Simulation summary

WRhCd2 in Fm-3m; DFT-PBE (remark: doubtful: the cell is unstable against strain in DFT); elastic constant C11: 125.9 GPa; elastic constant C12: 157.5 GPa; elastic constant C44: 78.80 GPa
tetragonal CaGa$_2$Si$_2$ in #99; PET-OMat-S (machine-learned potential); elastic constant C11: 51.58 GPa; elastic constant C12: 39.78 GPa; elastic constant C13: 26.99 GPa; elastic constant C33: 56.70 GPa; elastic constant C44: -17.88 GPa
trigonal ordered Na$_{0.75}$Li$_{0.25}$S in #164; DFT-PBEsol (remark: doubtful: the cell is unstable against strain in DFT); elastic constant C11: 55.97 GPa; elastic constant C12: 28.98 GPa; elastic constant C13: 9.40 GPa; elastic constant C33: 57.55 GPa; elastic constant C44: -9.67 GPa
trigonal Zr$_3$Si$_5$C$_8$ in #156; SevenNet-l3i5 (machine-learned potential); elastic constant C11: 279.4 GPa; elastic constant C12: 99.53 GPa; elastic constant C13: 70.47 GPa; elastic constant C33: 260.7 GPa; elastic constant C44: 0.48 GPa
rock-salt VN; DFT-PBEsol (remark: doubtful); elastic constant C11: 694.7 GPa [measured: VN (cubic, Fm-3m): C11 530 GPa (epitaxial single-crystal film on MgO(001), 1.2 um thick, SAW velocity directional variation)]
hexagonal LiPbSi in #194; MACE-MPA-0 (machine-learned potential); elastic constant C11: 40.95 GPa; elastic constant C12: 69.29 GPa; elastic constant C13: 10.10 GPa; elastic constant C33: 71.04 GPa; elastic constant C44: 4.85 GPa
PtTiN2 in R-3m; SevenNet-l3i5 (machine-learned potential) (remark: doubtful: it relaxed to a cell whose proportions differ from the given one's by over 8%); elastic constant C11: 378.6 GPa; elastic constant C12: 272.1 GPa; elastic constant C13: 284.7 GPa; elastic constant C33: 510.3 GPa; elastic constant C44: -301.8 GPa
rhombohedral PtCoNi$_6$ in #166; PET-OMat-S (machine-learned potential); elastic constant C11: 320.8 GPa; elastic constant C12: 163.1 GPa; elastic constant C13: 112.8 GPa; elastic constant C33: 377.2 GPa; elastic constant C44: 10.35 GPa
Pt2MnGa in Fm-3m; DFT-PBEsol (remark: doubtful: the cell is unstable against strain in DFT); elastic constant C11: 158.8 GPa; elastic constant C12: 222.7 GPa; elastic constant C44: 81.29 GPa
CoNi3W8 in Pm-3m; SevenNet-0 (machine-learned potential); elastic constant C11: 233.8 GPa; elastic constant C12: 205.8 GPa; elastic constant C44: -63.32 GPa
tetragonal BaPbSn$_2$Se$_6$ in #123; SevenNet-l3i5 (machine-learned potential); elastic constant C11: 6.55 GPa; elastic constant C12: 125.5 GPa; elastic constant C13: 29.58 GPa; elastic constant C33: 97.44 GPa; elastic constant C44: -7.54 GPa
cubic OsCo in #221; PET-OMat-S (machine-learned potential) (remark: doubtful: the cell is unstable against strain in DFT); elastic constant C11: 250.0 GPa; elastic constant C12: 311.4 GPa; elastic constant C44: 210.9 GPa
CdSbScS4 in I-4; PET-OMAD-S (machine-learned potential); elastic constant C11: 18.77 GPa; elastic constant C12: 24.15 GPa; elastic constant C13: 16.48 GPa; elastic constant C33: 31.33 GPa; elastic constant C44: -729.4 GPa
trigonal InGaB$_2$N$_4$ in #156; DFT-PBE (remark: doubtful: the cell is unstable against strain in DFT); elastic constant C11: 205.0 GPa; elastic constant C12: 212.2 GPa; elastic constant C13: 98.50 GPa; elastic constant C33: 588.4 GPa; elastic constant C44: 76.36 GPa
tetragonal YHf$_2$TaO$_8$ in #82; MACE-MPA-0 (machine-learned potential); elastic constant C11: 325.8 GPa; elastic constant C12: 105.6 GPa; elastic constant C13: 90.72 GPa; elastic constant C33: 276.7 GPa; elastic constant C44: 19.52 GPa
cubic Cs$_2$FBr in #225; SevenNet-l3i5 (machine-learned potential) (remark: doubtful: the cell is unstable against strain in DFT); elastic constant C11: 35.31 GPa; elastic constant C12: 6.37 GPa; elastic constant C44: -5.95 GPa
tetragonal HfNbSe$_4$ in #115; MACE-MPA-0 (machine-learned potential); elastic constant C11: 90.40 GPa; elastic constant C12: 88.40 GPa; elastic constant C13: 50.29 GPa; elastic constant C33: 97.48 GPa; elastic constant C44: -41.78 GPa
rhombohedral InSbSTe$_2$ in #160; PET-OMat-S (machine-learned potential); elastic constant C11: 50.43 GPa; elastic constant C12: 37.02 GPa; elastic constant C13: 9.56 GPa; elastic constant C33: 17.91 GPa; elastic constant C44: -2.16 GPa
tetragonal Ti$_2$PdZn in #123; MACE-MPA-0 (machine-learned potential); elastic constant C11: 123.4 GPa; elastic constant C12: 132.6 GPa; elastic constant C13: 109.3 GPa; elastic constant C33: 159.2 GPa; elastic constant C44: 60.11 GPa
B2 RuTa in Pm-3m; DFT (r2SCAN) (remark: doubtful: the cell is unstable against strain in DFT); elastic constant C11: 112.6 GPa; elastic constant C12: 347.6 GPa; elastic constant C44: 87.06 GPa
tetragonal TaSi$_5$Ge$_6$ in #115; PET-OMAD-S (machine-learned potential); elastic constant C11: 122.5 GPa; elastic constant C12: 36.98 GPa; elastic constant C13: 63.89 GPa; elastic constant C33: 125.2 GPa; elastic constant C44: -50.73 GPa
tetragonal TlLiOS in #129; PBE+D3(BJ) (remark: doubtful: the cell is unstable against strain in DFT); elastic constant C11: 96.87 GPa; elastic constant C12: 57.17 GPa; elastic constant C13: 35.89 GPa; elastic constant C33: 71.79 GPa; elastic constant C44: -111.2 GPa
bcc Nb; PET-OMat-S (machine-learned potential); elastic constant C11: 219.5 GPa; elastic constant C12: 144.8 GPa; elastic constant C44: -7.57 GPa [measured: C11 246.5 GPa (bcc), C12 134.5 GPa (bcc, single crystal, 300 K, adiabatic), C44 28.7 GPa (single crystal, 300 K)]
hexagonal Al$_2$InGaO$_6$ in #187; MACE-MPA-0+D3(BJ) (machine-learned potential); elastic constant C11: 260.3 GPa; elastic constant C12: 264.8 GPa; elastic constant C13: 84.05 GPa; elastic constant C33: 268.7 GPa; elastic constant C44: 78.39 GPa
trigonal PbSi$_4$C$_4$Sn in #156; PET-OMat-S (machine-learned potential); elastic constant C11: 257.3 GPa; elastic constant C12: 62.29 GPa; elastic constant C13: 34.60 GPa; elastic constant C33: 76.42 GPa; elastic constant C44: -16.25 GPa
rhombohedral Ba$_2$BiTaO$_6$; DFT (r2SCAN) (remark: doubtful: the cell is unstable against strain in DFT); elastic constant C11: 115.9 GPa; elastic constant C12: 214.7 GPa; elastic constant C13: 95.40 GPa; elastic constant C33: 191.2 GPa; elastic constant C44: -49.11 GPa
hexagonal Cs$_2$Zn$_3$N$_2$O in #191; MACE-MPA-0 (machine-learned potential); elastic constant C11: 45.42 GPa; elastic constant C12: 61.93 GPa; elastic constant C13: 0.14 GPa; elastic constant C33: 42.23 GPa; elastic constant C44: -4.76 GPa
RbI in P63/mmc, at 1 GPa, started as wurtzite; DFT-PBEsol; elastic constant C11: 16.12 GPa; elastic constant C12: 18.25 GPa; elastic constant C13: 3.37 GPa; elastic constant C33: 37.16 GPa; elastic constant C44: 1.73 GPa
trigonal K$_2$AgF$_3$ in #164; SevenNet-0 (machine-learned potential); elastic constant C11: 28.64 GPa; elastic constant C12: 46.29 GPa; elastic constant C13: 27.47 GPa; elastic constant C33: 44.96 GPa; elastic constant C44: -17.47 GPa
TiGe in F-43m; DFT-PBEsol (remark: doubtful: the cell is unstable against strain in DFT); elastic constant C11: 53.13 GPa; elastic constant C12: 71.37 GPa; elastic constant C44: -18.15 GPa
trigonal CuCrS$_2$ in #164; PET-OMat-S (machine-learned potential); elastic constant C11: 151.0 GPa; elastic constant C12: 57.68 GPa; elastic constant C13: 64.96 GPa; elastic constant C33: 172.5 GPa; elastic constant C44: 2.15 GPa
cubic In$_2$LiGe in #216; DFT-PBE; elastic constant C11: 26.34 GPa; elastic constant C12: 42.36 GPa; elastic constant C44: 3.42 GPa